Simulation summary

ωB97X-D3(BJ) run on gaseous Mn(MeCp)⁺, sextet, cation of: (methylcyclopentadienyl)manganese finished: net Hirshfeld charge on the Mn atom = 0.78 e, Hirshfeld charge on the MeCp ligand = 0.22 e, Hirshfeld spin on Mn = 4.64, methylcyclopentadienyl Hirshfeld spin population = 0.36
ωB97X-D3(BJ) run on gaseous Mn(MeCp)(CO)3, name: tricarbonyl(methylcyclopentadienyl)manganese finished: net Hirshfeld charge on the Mn atom = 0.01 e, Hirshfeld charge on the MeCp ligand = 0.11 e, sum of the C and O Hirshfeld charges in each carbonyl ligand = -0.04 e